{"formula": "Si", "sg": "Fd-3m", "case": "Pt on Si's site at the 30° Shockley partial, Burgers vector 1/6⟨112⟩, line along ⟨110⟩, glide plane (111), core structure: glide set, with its core atoms paired along the line, one defect per 15.4 Å of line", "xc": "r²SCAN", "distance from Pt to its nearest atom (in the bulk, charge 0) [Å]": 2.33, "Löwdin charge of Pt (in the bulk, charge 0) [e]": 0.39, "relaxation volume (in the bulk, charge 0) [Å³]": -2.2}
{"formula": "cubic iridium (Ir)", "sg": "Fm-3m", "case": "Pt on Ir's site at the 1/2⟨110⟩ 60° dislocation, slip vector 1/2⟨110⟩ on (111), line sense along ⟨110⟩, one defect per 8.1 Å of dislocation length", "xc": "PBEsol", "distance from Pt to its nearest atom (in the bulk) [Å]": 2.73, "Löwdin charge of Pt (in the bulk) [e]": 0.30}
{"formula": "Ti", "sg": "P63/mmc", "case": "Pt on Ti's site at the I2 stacking fault on (0001)", "xc": "r²SCAN", "remark": "this method probably overstates the magnetism", "distance from Pt to its nearest atom (on the site nearest the fault plane) [Å]": 2.858, "distance from Pt to its nearest atom (far from the fault) [Å]": 2.83, "relaxation volume (far from the fault) [Å³]": -4.8}